Ni6AuZn5 (space group P2/m), (001) surface, 12.5 Å film / BEEF-vdW (remark: doubtful: the cells may differ in a second way, such as a distortion that only some of them made, so their differences needn't come from the stated change) / electronic density of states near the Fermi level (within about 0.2 eV): 0.447 states/eV per atom
Engel's salt (KMgH9C2O10), neutral O self-interstitial, 46 atoms per supercell / DFT-HSE06 (remark: doubtful) / calculated maximum gap around the Fermi energy: 3.828 eV
FeRuScTa (space group F-43m) / DFT-PBEsol / electronic density of states near the Fermi level (within about 0.2 eV): 0.248 states/eV per atom / polycrystalline shear modulus in the Voigt-Reuss-Hill approximation: 96.97 GPa / polycrystalline Young's modulus (Hill): 251.8 GPa / elastic stiffness constant C11: 387.6 GPa / elastic stiffness constant C12: 118.0 GPa / elastic stiffness constant C44: 77.58 GPa
SrCuBiS3 (space group P21/m) / MACE-MPA-0+D3(BJ) (machine-learned potential) / polycrystalline shear modulus in the Voigt-Reuss-Hill approximation: 25.78 GPa / polycrystalline Young's modulus (Hill): 66.71 GPa / ν_VRH: 0.294 / speed of sound (longitudinal, polycrystalline): 4.031 km s⁻¹ / polycrystalline transverse sound velocity: 2.178 km s⁻¹ / elastic Debye temperature θ_D: 253.6 K
AlAs4Ga2In (space group Amm2), Be substitutional on Al, substitution level 1/4 / DFT-PBEsol / substitutional energy: 0.98 eV
orthorhombic Pt3Si, Zn substitutional on Pt (site 2 of 2), substitution level 1/24 / r2SCAN+rVV10 / electronic density of states near the Fermi level (within about 0.4 eV): 0.313 states/eV per atom
CaHI, sheet / SCAN / ionization potential (IP): 6.81 eV
AgIrMoW (space group Pmma) / HSEsol / calculated band gap: 0.00 eV
AuNbTa (space group Ima2) / DFT (LDA) / electronic density of states near the Fermi level (within about 0.4 eV): 0.928 states/eV per atom
Zr2Co3Al (space group P63/mmc) / TM (remark: doubtful: the average over energy may be far from the value at the Fermi level itself, and can even change the other way) / electronic density of states near the Fermi level (within about 0.4 eV): 0.931 states/eV per atom
Hf2TaGe2 (space group P4/mbm) / SevenNet-0 (machine-learned potential) (remark: without LO-TO splitting) / maximum zone-center phonon frequency (no LO-TO splitting): 218 1/cm
Ba2Cu3O5 (space group Immm) / r2SCAN+rVV10 / cell volume per atom: 13.6 A^3/atom
Ge2N8SiSn3 (space group Cm), neutral antisite Ge on the Sn sublattice (4-fold site), 28 atoms per supercell / r2SCAN+D3(BJ) / calculated maximum gap around the Fermi energy: 1.116 eV / calculated E_LUMO − E_HOMO: 1.116 eV
SeSi2, neutral antisite Se on the Si sublattice (next to 2 Se and 2 Si) in a sheet, 24 atoms per supercell / DFT-r2SCAN (remark: doubtful) / conduction band minimum below the vacuum level: 4.76 eV
KNaPdSe2 (space group Cmc21), (1 1 0) slab, 7.1 Å slab / HISS / calculated E_g (direct): 1.433 eV
V2AlFe5 (space group C222) / DFT-PBEsol (remark: doubtful: the cell and its end members may not have kept one structure) / energy of mixing ΔE_mix (reference states: VAl3 and VFe3, both in space group I4/mmm): -59.20 meV atom⁻¹
Fe7Ni (space group I4/mmm), neutral antisite Ni on the Fe sublattice (site 2 of 3), 32 atoms per supercell / r2SCAN+rVV10 / electronic density of states near the Fermi level (within about 0.4 eV): 0.564 states/eV per atom / DOS spin polarization near E_F: -53.82 % / net magnetic moment of the simulation cell (spin only): 78.35 μ_B / largest atomic spin magnetic moment: 2.966 μ_B
Ag2Mg3Rh, film, in (101) orientation,, around 9 Å in thickness, indices relative to the ordered structure's axes, outermost Ag exchanged for Au / DFT-r2SCAN / calculated band gap: 0.00 eV
triiron tetraselenide (space group R-3), P substitutional on Se (4-fold site), substitution level 1/16 / DFT-HSE06 / net magnetic moment of the simulation cell (spin only): 29.01 μ_B / largest atomic spin magnetic moment: 2.834 μ_B
Hf6InGaN (space group F-43m) / DFT-HSE06 / electronic density of states near the Fermi level (within about 0.4 eV): 0.591 states/eV per atom
CaHgP2Sr (space group Cmc21) / DFT-r2SCAN / CBM effective mass: 0.18 m_0
Ni3In (space group Pm-3m), Bi substituting for In, 1 in 8 / DFT-PBEsol / unit cell dimension a: 3.693 angstrom / average of the 12 shortest interatomic distances from the doping site: 2.636 angstrom / per-atom volume change ΔV/V_0: 0.815 %
C2N2NiSSe (space group Cm) / r2SCAN+rVV10 / magnetic moment: 0.29 μ_B/atom
CoGeW (space group P31m), Sn substitutional on Ge (9-fold site), substitution level 1/9 / DFT-r2SCAN / unit cell dimension a: 6.025 angstrom / cell length c: 3.901 angstrom / average of the 9 shortest interatomic distances from the doping site: 2.602 angstrom / per-atom volume change ΔV/V_0: 2.156 %